Y2AlTe(010) slab [Cmcm] by r²SCAN+rVV10 -> γ_surf 0.5 J/m^2
CuCrAs2S6 [P-31c] by r²SCAN+rVV10 -> volumetric mass density 3.81 g/cc, decomposition energy ΔE_d (compound minus competing phases) 164 meV atom⁻¹, cohesion energy 3.52 eV atom⁻¹
Rb2In4O7(10-11) slab [P-31m] by r2SCAN -> γ_surf 0.9 J/m^2
KHo2CuSe4 [Cmcm] by HSE06 (remark: 4f levels left out) -> theoretical bandgap 1.7 eV
Sr3Sc(BO3)3 [R-3] by r2SCAN -> net spin moment 0.0 Bohr magnetons per atom
NaTiTaSi2O8(SO4) [Cc] by r2SCAN -> formation energy per atom -2.7 eV atom⁻¹
scheelite strontium tungstate [I4_1/a] by an optimally tuned hybrid with spin-orbit coupling -> theoretical bandgap 7.1 eV
CuGa3As2Te2 [P-4m2] by a search for surface states (r²SCAN) (remark: a narrow gap among heavy atoms, without spin-orbit coupling) -> theoretical extent of unoccupied surface states into the band gap 0.00 eV, theoretical band gap narrowing due to occupied surface states 0.00 eV, theoretical portion of the bandgap spanned by surface states 0.00 eV